{"compound": "rutile WO2", "space_group": "P42/mnm", "method": "DFT (LDA)", "density of electronic states g(E) within roughly 0.2 eV on either side of the Fermi level [states/eV per atom]": 0.295}
{"compound": "Mg3Cd3Mn2O8", "space_group": "Pmm2", "method": "SevenNet-l3i5 (machine-learned potential)", "remark": "not the ground state", "V/N [A^3/atom]": 12}
{"compound": "MgSnZn2O4", "space_group": "Cm, #8", "system": "+4.5% uniaxial strain along [001]", "method": "rev-vdW-DF2", "remark": "doubtful", "hole conductivity effective mass (directional harmonic mean) [m₀]": 1.374}
{"compound": "ZnSiBi2", "space_group": "P4/mmm, #123", "method": "DFT (PBEsol)", "calculated band-gap energy [eV]": 0.0}